According to PBEsol, a (1 0 0)-oriented CSi$_2$ surface (space group No. 74) (7.7 Å film) has a workfunction of 4.45 eV.
At the HSE03 level, a (110) film of ZnCdO2 (about 9 Å thick ({100} on the underlying cubic axes), with Mn for the outermost Cd) (remark: doubtful: this k-mesh is coarse for a metal) shows a workfunction of 4.41 eV.
At the PBEsol level, a neutral tungsten antisite on the niobium site (WNb) in NbSi$_4$W (space group No. 12) (36-atom cell) shows a density of electronic states g(E) within roughly 0.4 eV on either side of the Fermi level of 0.259 states/eV per atom.
At the HSE06@PBE level, the (100) surface of GeSiO4 (space group Pmn21) (7.0 Å film) shows a computed band-gap energy of 2.83 eV.
At the PBEsol level, Cd3HgS4 (space group P-43m) (remark: doubtful) shows a cell volume per atom of 25.0 Å³/atom.
At the PBEsol level, the (11-20) surface of InGa4Sb5 (space group R3m) (4.4 Å film) shows an ionisation energy of 4.84 eV.
At the LDA level, InAl7N4P4 (space group Cm) (remark: doubtful: it includes the strain energy of another functional's geometry) shows a formation energy of -0.85 eV atom⁻¹.
According to r2SCAN, a (1 0 0)-oriented N$_2$VW surface (space group No. 44) (5.7 Å film) has a density of electronic states g(E) within roughly 0.2 eV on either side of the Fermi level of 0.644 states/eV per atom.
At the SCAN level, a neutral W vacancy in WMoSeTe3 (space group P3m1) (24-atom cell) (remark: doubtful) shows a net spin magnetic moment per cell of 0.450 μB and a largest atomic spin magnetic moment of 0.089 μB.
According to PBE, NbRu$_2$Ta (space group No. 123) has a cell volume per atom of 16.1 Å³/atom.
According to LDA, a free-standing 2D crystal of MnPS$_3$ (manganese thiophosphate) (space group No. 12) (1 layer) (remark: not the ground state; doubtful: it includes the strain energy of another functional's geometry) has a formation energy of -0.30 eV atom⁻¹.
At the r2SCAN level, a slab model of the (100) surface of HfSi$_2$Zr (about 11 Å thick (on the ordered crystal's own axes), with Nb for the outermost Zr) shows a workfunction of 4.02 eV.
According to PBE, a neutral tantalum vacancy defect (VTa) in LiNbO3-type lithium metatantalate (40-atom cell) has a net spin magnetic moment per cell of 5 μB and a largest atomic spin magnetic moment of 0.821 μB.
At the PBE level, a (0 1 0)-oriented GeNi$_2$Si surface (space group No. 31) (5.4 Å film) shows a workfunction of 4.71 eV.
At the PBE level, a free-standing 2D crystal of Br$_4$Mo$_3$P$_4$W shows a computed band-gap energy of 0.27 eV.
At the HSEsol level, Sb substituting for Se in Al2TeSe (space group P63mc) (1 in 8) shows a computed largest eigenvalue gap in the neighborhood of the Fermi level of 0.808 eV, a computed HOMO-LUMO gap of 0.000 eV, a net spin magnetic moment per cell of 0.995 μB and a largest atomic spin magnetic moment of 0.215 μB.
According to HSE06, a free-standing 2D crystal of GeSb$_2$Se$_2$Te$_2$ (space group No. 160) (1 layer) (remark: doubtful: the step to a band edge, which was taken from another method's bands, may not hold here) has a computed band-gap energy of 0.43 eV.
According to PBEsol, a (1 0 0)-oriented CuMgS$_2$ surface (space group No. 12) (10.0 Å film) has an average nearest-neighbor distance ⟨d$_{NN}$⟩ of 2.353 angstrom, a height difference between the highest and lowest nuclei in the film of 8.605 angstrom and a minimum interatomic distance of 2.294 angstrom.
According to HSE06@PBE, the (1 1 0) face of LiI (lithium iodide) (space group No. 225) (4.3 Å film) has an EA of 1.96 eV. Experimentally, LiI (Fm-3m) has an electron affinity of 1.4 eV.
According to PBE, the (100) surface of Cu2TlTe2 (space group I4/mmm) (5.9 Å film) has a workfunction of 4.75 eV.
According to PBE, a (1 0 0)-oriented NbO$_5$Ta surface (space group No. 31) (7.7 Å film) has an E$_{surf}$ of 0.59 J/m2.
At the PBEsol level, a neutral germanium vacancy defect (VGe) in GeSi$_6$Sn (space group No. 111) (32-atom cell, from the pure elements) shows a ΔE$_f$ of 2.48 eV.
At the PBE level, a slab model of the (110) surface of LaC$_2$ (lanthanum carbide) (about 14 Å thick, with Y for the outermost La) shows a computed band-gap energy of 0.00 eV.
At the r2SCAN level, a neutral Sn vacancy in SnGe7 (space group Amm2) (32-atom cell) shows a mean outward NN displacement Δr around the defect of -0.336 angstrom and a largest displacement magnitude among host-lattice atoms of 0.571 angstrom.